With r²SCAN, we obtain for a freestanding 4.12 nm (0001) film of WC in P6̄m2, hexagonal (29 atomic planes, both outermost planes W, [112̄0] transport at 300 K, from projections onto atom-centered spheres) a proportion of the total ballistic conductance G_bal in atomic plane 13 from the top (a plane of tungsten) of 5.0 %, a proportion of the total ballistic conductance G_bal in atomic plane 14 from the top (a plane of carbon) of 1.0 % and a proportion of the total ballistic conductance G_bal in atomic plane 15 from the top (a plane of tungsten) of 5.0 %.
With r²SCAN, we obtain for a freestanding 3.1 nm (111) film of Cu in Fm3̄m, cubic (15 atomic planes, ordered array of 9 N adatoms per nm² on the upper surface, at 300 K, current flow in the [101̄] direction, resolved by projecting onto atom-centered spheres) (remark: the adsorbed layer is unstable against desorbing as molecules) a proportion of the total ballistic conductance G_bal in the nitrogen adlayer of 4.2 %, a layer-resolved ballistic conductance fraction (layer 1 from the top) of 6.9 %, a layer-resolved ballistic conductance fraction (layer 2 from the top) of 5.3 %, a layer-resolved ballistic conductance fraction (layer 3 from the top) of 6.4 %, a layer-resolved ballistic conductance fraction (layer 4 from the top) of 6.4 % and a layer-resolved ballistic conductance fraction (layer 5 from the top) of 6.4 %.